Computed values

Within RPBE//rev-vdW-DF2, CC(O)O* → CO₂* + C* on Mo(321) (remark: the saddle has no imaginary mode on a rigid slab; the barrier may be too low, as DFT didn't follow the whole path) is found to have a transition-state energy relative to the adsorbed reactant of 0.91 eV. the elementary step cyclo[C(CH₂)CCCCHCH]* → cyclo[C(CH)CCCCHCH]* + H* on the Ru(101̄5) surface was studied in r²SCAN+rVV10//rev-vdW-DF2 (remark: the same calculation in rev-vdW-DF2 missed its lab check), where its transition-state energy relative to the adsorbed reactant equals 0.64 eV. Within optB88-vdW//rev-vdW-DF2, the elementary step CH₃CH(CH₃)OH* → CH₃CH(CH₂)OH* + H* on PF₃-covered Rh(111) with 3.0 preadsorbed PF₃ per nm² (A = 1.01 nm²) (remark: the same calculation in rev-vdW-DF2 missed its lab check on clean surfaces' barriers) is found to have a transition-state energy relative to the adsorbed reactant of 0.91 eV and a ΔE_TS relative to the clean surface (gas-phase reference for both) of -0.12 eV.